Computed values

Q: What does r2SCAN give for Sn at the Σ7 (0001) twist grain boundary in hcp Ru (solute on the Ru site 1.1 Å away from the interface plane, boundary area of 1.33 nm² per solute atom) (remark: this method missed its lab check)?
A: The E_seg relative to a substitutional site in bulk Ru (negative if bound) is -0.64 eV.